[DFT-r2SCAN] Sc4P2SbAsO16 [#71], -1.2% [010] uniaxial strain: atomic volume = 10.3 Å³/atom